Simulation summary

Task: estimate the PBEsol result for intermetallic Mn₃Al in I4/mmm (+2% biaxial strain in the (001) plane).
Answer: computed bandgap energy 0.00 eV

Task: estimate the PBE result for B1 C1 Ga1 in P6̄m2 (on the lattice of AlBC).
Answer: computed bandgap energy 0.00 eV